Calculated properties

formula & system & method & remark & bond length Ti-H [Å] & shortest bond length Ti-Si [Å] & longest bond length Ti-Si [Å] & bond length Ti-C (to the adsorbate) [Å] & bond length Ti-Mg (to the adsorbate) [Å] \\
\hline
bare C54-TiSi2(001) & surface Ti atom (bonded to H and 8 Si, and to C and Mg of the adsorbate; level with the adsorbate-free surface's top heavy atom) beside intact adsorbed MgCp2, coverage 0.64 per nm² & r2SCAN+rVV10 & the thin slab distorts; the surface is metastable, as it has a lower form; partly dissociated, with a bond stretched by over 18% & 2.20 & 2.58 & 2.95 & 2.49 & 3.24 \\